Calculated properties

r²SCAN+rVV10 predicts that Si(OEt)4 adsorbed on amorphous Al2O3 with 7.2 OH per nm² (coverage 0.45 per nm², intact) (remark: one small patch, and a learned potential made the glass; the surface is metastable, as it has a lower form) has a shortest bond from adsorbate O to surface Al of 2.03 Å, a shortest hydrogen bond (O-H···O, from the surface's H to the acceptor) of 1.79 Å, a largest change in C-O bond length on adsorption of 0.057 Å and a largest change in Si-O bond length on adsorption of 0.048 Å.